Calculated properties

1. cesium strontium bromide CsSrBr3 (R-3), neutral interstitial xenon atom, simulation box of 30 atoms: hybrid DFT (HSE06) calculated widest gap near the Fermi level 5.460 eV, calculated gap between filled and empty levels 5.460 eV
2. Ta2Nb2Se3S3 (Pm): hybrid DFT (HSE06) formation energy -1.05 eV/atom
3. vanadium gold sulfide V2AuS4 (Imm2), (100) surface plane, t_film = 4.7 Å: DFT (r2SCAN) work function 4.97 eV
4. niobium sulfide Nb3S4 (P-3m1), antimony on the niobium site (site 1 of 2), 1 out of 12: DFT (r2SCAN) density of states within about 0.4 eV of the Fermi level 0.343 states/eV per atom